Calculated properties

tantalum nitride (Amm2) | r2SCAN | ΔHf -1.3 eV per atom; vs lab value: TaN (phase not stated): formation enthalpy = -58.2 kcal/mol (298 K)
Cu7Ge (P-6m2) | r2SCAN | V/N 12 Å³/atom
CeTi2O6 (C2/m) | PBE0 | net spin moment 0.0 Bohr magnetons per atom
calcium lanthanum osmium oxide (Ca₇La₅Os₄O₂₄) (P1) | r2SCAN | V/N 13 Å³/atom
Mn-Co-Al compound MnCo₁₀Al₉ (I4/m), (210) slab | PET-MAD | non-dissociative N₂ adsorption energy for structures optimised and evaluated with a machine-learning interatomic potential -0.82 eV
SnGeClF₃ (Aem2) | HSE06 | computed bandgap energy 4.6 eV
TaNbB4 (P6/mmm) | r2SCAN | Wulff-shape surface energy Σγ_hkl A_hkl/ΣA_hkl 1.73 J/m² | fraction of the Wulff shape covered by the predominant {hkl} family 100 % | degree of flatness of the equilibrium particle shape 1.04 | elongation of the Wulff shape 1 | Wulff shape sphericity Ψ 0.88 | formation energy of a 5-nanometer particle -0.588 eV per atom
bismuth oxide (P1̄) | r2SCAN | modulus of rigidity (G) 16 GPa | elastic modulus (E) 41 GPa; vs lab value: Bi2O3 (β (tetragonal)): Young's modulus = 90 GPa (490 nm film on fused quartz, (021) oriented, nanoindentation)
Li₄CdGe₂Te₂Se₅ (P1) | derived from HSE06, and from the study of doping limits (r2SCAN+rVV10, against HSE06's band edges) | energy span from the hole-doping limit to the electron-doping limit 0.59 eV
silver copper vanadium fluoride (Ag₁₁CuV₁₂F₇₂) (P2/m) | r2SCAN (remark: the magnetic order is undecided) | largest atomic magnetic moment 0.55 μB | spontaneous magnetization 0.00 T
scandium nickel silicide (ScNi₄Si) (Cmmm) | r2SCAN | mean E_vac for a set of vacancies 1.69 eV
molybdenum monoarsenide (P6̄m2), (101̄1) slab | r2SCAN | surface energy σ 1.6 J/m²
MoSn₁₅Ge₁₆Si₃₁As (P1) | r2SCAN | V/N 24 Å³/atom
magnesium cadmium oxide (MgCd₂O₃) (Immm) | r2SCAN | V/N 12 Å³/atom
lithium copper iodide (Li₂CuI₃) (Cmc2₁), (110) slab | r2SCAN+rVV10 | surface energy σ 0.2 J/m²
HfTaMn₂Co₄Sb₄ (I4̄) | r2SCAN | ΔHf -0.3 eV per atom
CaAl₃SiN₅ (P2₁), (001) slab | r2SCAN | surface energy σ 1.9 J/m²
zinc rhodium oxide (ZnRhO₃) (R3̄) | r2SCAN | ΔHf -1.1 eV per atom
Ni16SnSi7O32 (P-43m) | r2SCAN+U | bulk elastic modulus 217 GPa
Pt₆Al₃Ge₂Si (P2₁) | r2SCAN | modulus of rigidity (G) 67 GPa | elastic modulus (E) 177 GPa
thallium(I) telluride (P6₃/mmc), (0001) slab | r2SCAN | surface energy σ 0.1 J/m²
Dy5Tm3Ir2In2 (F-43m) | r2SCAN | modulus of rigidity (G) 33 GPa | elastic modulus (E) 87 GPa
Ta-Pt compound TaPt₃ (Pm3̄m) | PBEsol | net spin moment 0.0 Bohr magnetons per atom
Zr2Cu2Ga3 (Cmcm) | r2SCAN | bulk elastic modulus 130 GPa